Calculated properties

HSE06 hybrid DFT run on tetragonal Sr-In compound SrIn4 (space group #139) finished: lowest zone-center optical phonon frequency (negative if imaginary) = -33.48 cm⁻¹
MS0 run on InGaAl4P2Bi4 (space group Cm) (remark: doubtful: the cell isn't fully relaxed) finished: volume per atom = 28.6 Å^3/atom
HSE06 hybrid DFT run on tetragonal Nb-Pd-Pt compound NbPd2Pt (space group #123) (remark: without LO-TO splitting) finished: highest phonon wavenumber at q = 0 (without LO–TO splitting) = 205 cm⁻¹
DFT (PBEsol) run on orthorhombic CuO2Sr, -2% (010) biaxial strain finished: total energy per atom referenced to zero strain = 5.868 meV per atom, mean in-plane stress σ∥ (positive = tensile) = -3.359 GPa